According to PBE, Hf2GeSiO8 [I-4] (+1% (100) biaxial strain) (remark: doubtful) has an electron band mass of 1.20 m_0.
According to LDA, Cd5S3Se2 [R3m] (+3% biaxial strain in (0001), no Poisson relaxation) has an electron band mass of 0.06 m_0.
At the r2SCAN level, CdBeZn2Se2Te2 [Cmm2] shows an electron band mass of 0.16 m_0.
According to PBE, AlTaO4 [P-4m2] (under 16 GPa pressure) (remark: doubtful) has an electron band mass of 0.84 m_0.
According to PBEsol, Cs4MnAs2Cl12 [R-3m] (remark: doubtful) has an electron band mass of 0.53 m_0.
At the PBE level, In2GeSiO7 [Cm] shows an electron band mass of 0.27 m_0.
At the PBE level, a sheet of InSe (+2.4% biaxial strain in its plane) shows an electron band mass of 0.17 m_0.
According to rSCAN, BaCaHf2O6 [P4/mmm] (under 10 GPa pressure) has an electron band mass of 0.48 m_0.
According to LDA, fluorite CaF2 (+1% biaxial strain in (111), no Poisson relaxation) has an electron band mass of 0.55 m_0.
According to PBEsol, monoclinic GaAlO3 [C2/m] has an electron band mass of 0.32 m_0.
According to r2SCAN+D3(BJ), ZnI2 [P42/nmc] has an electron band mass of 0.26 m_0.
According to revPBE+D3(BJ), GeF2 [Pnma] (+0.75% biaxial strain in the (001) plane) has an electron band mass of 1.05 m_0.
According to rSCAN, ZrSiC2 [P3m1] (remark: doubtful) has an electron band mass of 0.81 m_0.
At the r2SCAN level, Sr2HgB2O6 [R-3m] (-3% biaxial strain in (0001), no Poisson relaxation) shows an electron band mass of 0.38 m_0.
At the revPBE level, wurtzite MgTe (-1% (0001) biaxial strain) shows an electron band mass of 0.19 m_0.
In experiments on TiO2 (anatase, I41/amd) at ambient pressure, the electron mass is 1 m_e (smallest effective mass, slightly oxygen-deficient). At the PBE level, pyrite TiO2 (under 8 GPa pressure) shows an electron band mass of 0.78 m_0.
According to PBEsol, HgInGaS4 [Aem2] has an electron band mass of 0.15 m_0.
At the PBEsol level, B2AlN3 [Imm2] shows an electron band mass of 0.40 m_0.
According to PBE, InGa2Al3N6 [P3m1] has an electron band mass of 0.22 m_0.
According to r2SCAN, KBiGe2O6 [I-42m] has an electron band mass of 0.42 m_0.
According to PBE, Al5P3As2 [R3m] has an electron band mass of 0.33 m_0.
According to PBE, cristobalite-type BPO4 [I-4] has an electron band mass of 0.58 m_0.
At the PBEsol level, Ga2AlN3 [P3m1] (-2% strain applied along the [11-20] axis) shows an electron band mass of 0.23 m_0.
According to PBEsol, HfZr2TiO8 [P2] (under 3 GPa pressure) has an electron band mass of 0.79 m_0.